GGA-PBEsol gives ordered Ta0.5Nb0.5Au (space group P4/mmm, tetragonal) a Voigt–Reuss–Hill shear modulus of 75.64 GPa, an isotropic Young's modulus in the Voigt–Reuss–Hill (VRH) scheme of 202.5 GPa, an elastic tensor component C11 of 256.3 GPa, an elastic tensor component C12 of 171.6 GPa, an elastic tensor component C13 of 186.6 GPa and an elastic tensor component C33 of 292.2 GPa. LDA gives Co3PdSi4 (space group R3) a formation enthalpy of -0.64 eV per atom. r²SCAN predicts that Zr3Ti3Ge2As (space group P-62m, hexagonal) has a unit-cell edge length a of 7.041 angstrom, a unit cell dimension c of 3.762 angstrom, a crystallographic density Dx of 6.553 g/cm³, an average nearest-neighbour interatomic distance of 2.690 angstrom, a d_min(Ge–first shell) of 2.699 angstrom and a longest Ge–neighbour distance in the first coordination sphere of 2.849 angstrom. r²SCAN+D3(BJ) gives ordered Zr0.25Ti0.75S2 (space group R-3m, rhombohedral) an effective mass of electrons of 0.54 m0. GGA-PBEsol gives Sn2Si7C (space group R3m) (-1.5% biaxial strain in the (0001) plane) a calculated energy band gap of 0.00 eV. HSE gives NbOsBi (space group F-43m, cubic) (lattice parameters set to NbOsSb values) a calculated energy band gap of 0.99 eV. HSE predicts that scheelite-type barium tungstate (space group I41/a, tetragonal) (under 6 GPa pressure) has a calculated smallest direct gap of 6.398 eV. optB88-vdW predicts that Rb2LaScS4 (space group P-3m1, trigonal) (lattice parameters set to Rb2YScS4 values) has a calculated energy band gap of 1.81 eV. rVV10 predicts that CrGa2Te4 (space group P-3m1, trigonal) has a total magnetic moment per atom of 0.50 μB/atom. GGA-PBEsol predicts that BaAu2O4 (space group I41/a) has a wavenumber of the lowest-lying optical phonon at the Brillouin zone centre (negative if imaginary) of 85.60 cm⁻¹, a κl,avg (300 K) of 10.02 W m-1 K-1, a phonon thermal conductivity κph in the plane normal to c at 300 K of 9.386 W m-1 K-1, a c-axis κ_lat at 300 K of 11.28 W m-1 K-1 and a directionally averaged lattice thermal conductivity at 300 K without isotope scattering of 10.04 W m-1 K-1. r²SCAN predicts that Cu3ZnO4 (space group P-43m, cubic) has a volume of 11.3 Å^3/atom. AM05 predicts that RuRh3Al4 (space group P4/mmm, tetragonal) has a volume of 13.1 Å^3/atom.